First-principles data

NiAs-type aluminum phosphide [P63/mmc] by LAK → calculated band gap 0.00 eV [experiment: AlP (F-43m): band gap = 2.52 eV (0 K, indirect)]
Hg5S2Se2Te [I-4m2] by PET-OMat-S (machine-learned potential) (remark: without LO-TO splitting) → maximum zone-center phonon frequency (no LO-TO splitting) 224 cm^-1
BaPt2Cd [R-3m] by r²SCAN → D_calc 10.24 g/cc, average nearest-neighbor distance ⟨dNN⟩ 2.821 Å, lattice constant a 4.697 Å, c-axis lattice parameter 16.30 Å, average Pt-site bond length (7 nearest neighbors) 2.815 Å
ScZrW4 [F-43m], (111) in-plane biaxial strain of -0.75% by PET-OMAD-S (machine-learned potential) (remark: without LO-TO splitting) → maximum zone-center phonon frequency (no LO-TO splitting) 267 cm^-1
PbZn4S2Se3 [R3m] by HISS → cell volume per atom 24.0 A^3/atom
ordered Zr0.5Ti0.5O [P321] by rSCAN (remark: doubtful: it includes the strain energy of another functional's geometry) → ΔEf -2.88 eV per atom
CaLaRhNi [Amm2] by r²SCAN+rVV10 (remark: doubtful: it includes the strain energy of another functional's geometry) → ΔEf -0.37 eV per atom
MnCoTe [F-43m], +3% [111] uniaxial strain, lateral dimensions fixed by r²SCAN (remark: without LO-TO splitting) → maximum zone-center phonon frequency (no LO-TO splitting) 230 cm^-1
Fe2CoGe [P4/mmm], -0.5% biaxial strain in the (100) plane by HISS → electronic DOS in a window of about ±0.2 eV centered on the Fermi energy 0.280 states/eV per atom, spin polarisation in the vicinity of the Fermi level -20.22 %, highest spin moment of any atom 3.271 μB, elastic strain energy 0.286 meV per atom, average of the two in-plane principal stresses (tension taken as positive) -0.967 GPa
CdGa4P4Se [R3m] by PBEsol → cell volume per atom 21.4 A^3/atom
Rh3As2 [P-3m1] by r²SCAN → electronic DOS in a window of about ±0.2 eV centered on the Fermi energy 1.029 states/eV per atom
CdZn4S3Se2 [R3m] by r²SCAN (remark: doubtful) → lattice thermal conductivity at 300 K, averaged over x, y and z 6.362 W/m·K, lattice contribution to the c-axis thermal conductivity at 300 K 4.211 W/m·K, isotopically pure lattice thermal conductivity κ_pure at 300 K, averaged over x, y and z 6.577 W/m·K